Calculated properties

Task: estimate the r2SCAN+rVV10 result for the reaction Sr-O + HCl → Sr-Cl + H-O of one molecule with one Sr-O bond in non-crystalline SrTiO3 (at one 2.48 Å bond picked for a low transition state, with the attacked Sr bonded to 7 O, and the leaving O to 1 Ti and 3 Sr at angles of 96°, 98° and 156° to the bond, before the molecule comes) (remark: a learned potential made the glass).
Answer: q_Bader(attacked Sr) 1.65 e and partial charge (Bader) on the leaving O -1.27 e